1. oxidation of the Si–H bond in the silicon cluster model Si(SiH3)3–H by peracetic acid in water, microsolvated by 3 additional waters, 1 mol/L etchant, concerted oxidation: PBE0-D3(BJ)/SMD//B3LYP-D4 (remark: this method missed its lab check; another saddle is lower in this method) Gibbs free energy of activation ΔG‡ at 25 °C for the greatest climb from the reactants or any previously reached minimum 125.2 kJ mol⁻¹, log10 of the reaction rate per bond in 1/s from the Eyring equation at 25 °C with 1 M etchant -9.1
2. the reaction CHCHCHCHC* → CHCHC* + C2H2* on Si-terminated HfSi(210) (axes b < c < a): harmonic transition-state theory on RPBE//rev-vdW-DF2 (remark: a much lower path may exist) log10 of the forward rate constant in s⁻¹ at 200 °C -5.2, log10 of the forward rate constant in s⁻¹ at 300 °C -2.1, log10 of the forward rate constant in s⁻¹ at 400 °C 0.2, log10(k_rev/s⁻¹) at 300 °C, per site at unit coverages 1.5
3. orthorhombic (Pca2_1) HfO2(001) ferroelectric capacitor with W(110) electrodes at zero bias, 8 cation planes thick, bcc W strained to fit the film, abrupt single-domain model, polarization counted from cubic fluorite, with 1 O removed for each outermost cation at its top interface, at the top electrode: LDA on r2SCAN+rVV10 geometries (remark: the same calculation in r2SCAN+rVV10 missed its lab check; includes any change in the interface's bonding) change in electron Schottky barrier height on polarization reversal (P away from minus toward the electrode) 0.83 eV
4. second intermediate in the aqueous cleavage of the Si-H bond of SiH3-H by water (helped by NH3), 3 further explicit waters, etchant at 1 mol/L, associative path; at this point: with the bond broken and a new group on the center: B3LYP-D4/C-PCM internuclear distance of the scissile Si–H bond to the leaving group 3.437 angstrom, Si–O distance to the incoming group 1.648 angstrom, angle of the new bond relative to the bond to the leaving group 37 deg
5. Ca-doped polar orthorhombic (Pca2_1) HfO2 with Ca on 3.12% of cation sites, compensating vacancies on 1.56% and uncompensated vacancies on 1.56% of the O sites, unstressed, one Hf31CaO62 special quasi-random structure, single-domain, long axis labelled 1, positive 3 along the polarization relative to the fluorite parent phase: GGA-PBEsol (remark: not checked against measurements) piezoelectric stress coefficient e33 -1.31 C/m2, piezoelectric stress coefficient e31 -1.22 C/m2, piezoelectric stress coefficient e32 -1.31 C/m2, piezoelectric stress coefficient e15 -0.17 C/m2, piezoelectric stress coefficient e24 0.67 C/m2
6. reaction AlH3(N(CH3)3)* → AlH3* + N(CH3)3* on Al-terminated Al3Ti(110) precovered with 6.4 I per nm², cell cross-section 1.4 nm^2: harmonic transition-state theory on r2SCAN+rVV10//rev-vdW-DF2 (remark: the same calculation in rev-vdW-DF2 missed its lab check on clean surfaces' barriers; an adsorbed state may be short-lived; the layer has a lower arrangement that the search missed; only an estimate, as no saddle converged; may be too fast, as any rise to the separated fragments isn't counted) log10 of the forward rate constant in s⁻¹ at 200 °C 3.9, log10 of the forward rate constant in s⁻¹ at 300 °C 5.8, log10 of the forward rate constant in s⁻¹ at 400 °C 7.1
7. CH3CH2I* dissociating to CH3CHI* + H* on Rh(111) at 2.5 Me-amd/nm², 1.57 nm² cell, Me-amd: N,N'-dimethylacetamidinate: rev-vdW-DF2 (remark: this method missed its lab check on clean surfaces' barriers; the barrier may be too high, as the path starts above the reactants' lowest state) intrinsic activation energy of the surface step, from the adsorbed reactant 1.12 eV, reverse barrier referenced to the products adsorbed separately 0.56 eV
8. amorphous InGaO_x (In/Ga = 2/1), In atom (bonded to 6 O at 2.09 to 2.32 Å), defect-free quenched configuration #5: LAK on r2SCAN geometries (remark: such values missed their lab check, which had only other elements; a learned potential made the glass; the sign means little, as η is near 1) nuclear quadrupole interaction constant C_Q(¹¹⁵In) -197 MHz
9. zero-bias (short-circuit) capacitor with Ni(001) contacts on both faces of a P42/nmc Hf0.5Zr0.5O2(100) layer, 8 cation planes thick, ordered alloy, clamped to the polar phase's lattice, pseudocubic indices, fourfold axis in the plane along the polar phase's long axis, fcc Ni strained to fit the film, abrupt single-domain model, at the narrower of its two interfaces: r2SCAN+rVV10 (remark: not checked against measurements) Hf(film)–Ni(electrode) contacts per unit interface area 11.4 per nm², shortest Hf(film)–Ni(electrode) distance 2.75 angstrom, average contact length d_avg from hafnium in the film to nickel in the electrode 3.10 angstrom
10. ligand-exchange intermediate for NbF5(g) + Ga(CH3)3(g) → Nb(CH3)F4(g) + Ga(CH3)2F(g), on the singlet surface, new bonds made with the old ones still present: ωB97M-V//ωB97X-D3(BJ) (remark: not checked against measurements) 298 K enthalpy referenced to the isolated reactants -50.0 kJ mol⁻¹
11. NbSi2 (P6222), freestanding 0.22-nm-thick (0001)-oriented thin film, conduction along [10-10] at 300 K, thickness of 1 atomic plane: r²SCAN (remark: not checked against measurements; magnetic here, unlike the bulk, perhaps spuriously; another spin state competes) ballistic conductance per unit width G/W 4.12 G₀/nm, Sharvin conductance per unit area 1.45 ×10¹⁵ S/m², area-normalized ballistic conductance relative to bulk 4.22, (σ/τ)/(σ/τ)_bulk at equal constant τ 6.27, majority-spin fraction of the ballistic conductance 29 %
12. diamond cubic Si (Fd-3m), Zn on Si's site next to interstitial Co, net spin 1 μB at charge 0 and 2 μB at charge -1: HISS (remark: the spin is unsure; this method missed its lab check) E(0/1−) - E_VBM 0.52 eV, E_CBM - E(0/1−) 0.90 eV
13. uncoated GaN(10-10) substrate, ordered monolayer of the carboxylic acid C3H6O2 (R-COOH → RCOO* + H*, R = ethyl, H* on a surface anion), 4.06 × 10¹⁴ molecules/cm², 2 per cell: BEEF-vdW on rev-vdW-DF2 geometries (remark: this kind of calculation missed its lab check; such changes were mostly too negative) coating-induced vacuum level shift without band bending -0.80 eV
14. low-density amorphous structure of InGaZnO4 at 5.53 grams per cubic centimetre, H atom (of a hydroxyl; nearest O at 1.002 and 1.64 Å; its O has Ga at 1.95 Å (which has 4 O), Zn at 1.98 Å (4 O)) at interstitial H (charge +1; as a hydroxyl; nearest metals Ga at 2.3 Å, Zn at 2.3 Å, Zn at 2.7 Å, Ga at 2.8 Å and In at 3.0 Å): r²SCAN (remark: such values missed their lab check, which had only other elements; a learned potential made the glass) quadrupolar coupling C_Q(²H) 0.189 MHz, asymmetry ηQ of the quadrupole coupling tensor 0.17
15. Li and Hf co-doped wurtzite AlN (2.08% and 4.17% of cation sites, respectively), fully relaxed, single Al45Hf2LiN48 SQS: HSE06 on r2SCAN+rVV10 geometries (remark: this method missed its lab check) calculated energy gap (counting any defect levels) 4.61 eV
16. N2H4* → NH2NH* + H* on Ir(211) precovered with 1.6 hfac nm⁻², 1.82 nm² cell, hfac: hexafluoroacetylacetonate: optB88-vdW//rev-vdW-DF2 (remark: not checked against measurements) surface reaction energy ΔE, each adsorbate in its own cell 0.04 eV
17. clean Mo(110), band of the C-H stretch of CH3 bonded to C (the higher in wavenumber of 2 such; one mode per cell) at the reacting site after the step ZnEt2 → ZnEt* + Et*, supercell cross-section 1.1 nm²: r2SCAN+rVV10 (remark: the product may have lower forms) mean bond length ⟨r⟩ of the stretching bonds 1.092 angstrom, k∥ (Cartesian, interatomic, along the bond) 30.5 eV/Å²
18. slab of Ge(111) whose top-layer atoms are each capped with one H, etch step (*Ge)GeHCl2 + HCl(g) → *GeH + GeHCl3(g) (HCl breaking the last Ge-Ge back bond), supercell cross-section 1.25 nm²: transition-state theory on rev-vdW-DF2//r2SCAN+rVV10 (remark: r2SCAN+rVV10 missed its lab check on barriers; a lower path may exist) base-10 logarithm of the reaction rate in s⁻¹ per unoccupied site, starting from the gaseous reactant at 1 Torr and 25 °C -23.1, base-10 logarithm of the reaction rate in s⁻¹ per unoccupied site, starting from the gaseous reactant at 1 Torr and 250 °C -11.9, base-10 logarithm of the reaction rate in s⁻¹ per unoccupied site, starting from the gaseous reactant at 1 Torr and 600 °C -5.9, log10 of the rate constant in s⁻¹ for reaction from the adsorbed state at 25 °C -18.3, log10 of the rate constant in s⁻¹ for reaction from the adsorbed state at 250 °C -5.8
19. Ti3AlC(001)/m-HfO2(001)/Ti3AlC(001) MIM structure, added Al atom (bonded to 1 O at 1.82 Å, 1 C at 2.07 Å and 2 Al at 2.74 to 2.78 Å; in the electrode's outer plane) at Al on Ti's site (in the electrode's outer plane) in a stack: r2SCAN ΔSCF (remark: atoms' shifts narrowly missed their lab check; one small model of the interface; the stack's own moments are left out) Al 2p core-electron binding energy (CEBE) from the Fermi level, with one-line calibration to experiment 73.35 eV
20. CHC(CH)N* dissociation to CHCCH* + N* on the CoSi2(110) surface exposing both Co and Si: r2SCAN+rVV10//rev-vdW-DF2 (remark: not checked against measurements) surface reaction energy ΔE, each adsorbate in its own cell 1.45 eV
21. m-HfO2, Ti–Sr defect pair (Ti_Hf–Sr_Hf), lowest-energy configuration for each charge state: DD-r2SCAN (remark: the pair may not be bound; the supercell may bias an open shell's anisotropy; not checked against measurements) minimum eigenvalue of the elastic dipole tensor P(q = -3), electron chemical potential at the VBM (positive for a defect that expands the host) 13.0 eV, second-largest principal value of the elastic dipole tensor Pij at q = -3 with the Fermi level at the valence band edge (positive sign for expansion) 15.9 eV, largest principal value of the elastic dipole tensor in charge state -3 with the Fermi level at the VBM (positive for lattice expansion) 33.6 eV
22. B4 ZnO, Bi incorporated on the Zn sublattice (Bi_Zn), charge +2, spin 1/2, about C3v symmetry, nucleus: O with 3 Zn at 2.06 to 2.07 Å and 1 Bi at 2.11 Å, 3.38 Å from the atom with the most spin: HSE integrated p spin density inside the atomic PAW sphere 0.142 electrons
23. cubic scandium oxide (Ia-3, #206), sodium on the scandium site, on the 8a site with 6 O neighbours at a mean 2.12 Å: DD-RSH-CAM (remark: the carriers may be the host's own; a charge may not be stable; a further charge may be stable) highest stable defect charge state 2 e
24. CH3OH* → CH3O* + H* on Ru(0001) precovered with 1.3 hfac nm⁻², 1.59 nm² cell, hfac: hexafluoroacetylacetonate: RPBE//rev-vdW-DF2 (remark: the barrier may be too high, as the path starts above the reactants' lowest state) intrinsic activation energy of the surface step, from the adsorbed reactant 1.05 eV, reverse barrier referenced to the products adsorbed separately 1.45 eV